Calculated properties

## Mo-for-Ti substitution at the (131) twin interface in TiSi$_{2}$ with the C54 structure, most stable site, one solute atom per 0.73 nm², with a the shortest axis and c the longest
r2SCAN results
shortest Mo-Si distance from the solute: 2.54 Å
shortest Mo-Ti distance from the solute: 3.16 Å
Bader charge of the Mo solute: 0.23 e
Voronoi volume of the Mo solute: 14.0 Å³